Simulation summary

Calculations on the reaction O-SiH2(NEt2)* + O3 → O-SiH(NEt2)(OOOH)* (oxidant's insertion; following O-H* + SiH2(NEt2)2 → O-SiH2(NEt2)* + HNEt2; the grafted Si is bonded to one O of the surface) on silanol-terminated SiO2(101) in the α-cristobalite structure, α_OH = 4.9 OH/nm² (single silanols only) (1.63 nm² supercell) with transition-state theory on RPBE//r2SCAN+rVV10 (remark: not checked against measurements; a lower path may exist; one determinant describes ozone poorly) yield a log10 of the rate of crossing the barrier in s⁻¹ (from the gas at 1 Torr, per free site, 100 °C) of -1.6, a log10 of the rate of crossing the barrier in s⁻¹ (from the gas at 1 Torr, per free site, 200 °C) of -0.8, a log10 of the rate of crossing the barrier in s⁻¹ (from the gas at 1 Torr, per free site, 300 °C) of -0.2 and a log10 of the rate of crossing the barrier in s⁻¹ (from the gas at 1 Torr, per free site, 400 °C) of 0.2.